{"formula": "Ag3 Rb1 Se2", "sg": "P-3m1", "case": "As-for-Se substitution, on 1 of 12 sublattice sites", "xc": "DFT (PBEsol)", "substitution energy [eV]": 1.93}
{"formula": "Nb14 W1 Zn1", "sg": "P4/mmm", "case": "neutral Nb vacancy (site 2 of 5), simulation box of 32 atoms", "xc": "r2SCAN meta-GGA", "density of states within about 0.4 eV of the Fermi level [states/eV per atom]": 1.010}
{"formula": "Zr3PdPt3As4", "sg": "Cm", "xc": "AM05", "remark": "doubtful: it includes the strain energy of another functional's geometry", "formation energy [eV per atom]": -0.74}
{"formula": "Cd5S2Se3", "sg": "I-4m2", "case": "neutral S vacancy, 30-atom cell, from the pure elements", "xc": "HSE06 hybrid DFT", "remark": "doubtful: it includes the strain energy of another functional's geometry", "formation energy [eV]": 2.96}
{"formula": "Al5 As5 Ga1 P1", "sg": "Pmm2", "case": "neutral As vacancy (site 2 of 5), relative to the pure elements, supercell of 24 atoms", "xc": "HSE06 hybrid DFT", "remark": "doubtful: it includes the strain energy of another functional's geometry", "formation energy [eV]": 4.00}
{"formula": "(001) Pb1 Te2 surface", "sg": "Pa-3", "case": "7.6 Å thick film", "xc": "WC", "ionization energy [eV]": 4.25}
{"formula": "Cr1 I1 Se1", "sg": "Pmmn", "xc": "r2SCAN+rVV10+SOC", "magnetic moment [μB per atom]": 1.00}
{"formula": "Ca2Ni2Zn", "sg": "Immm", "case": "(100) surface, 4.1 Å film", "xc": "r2SCAN+rVV10", "calculated band gap [eV]": 0.00}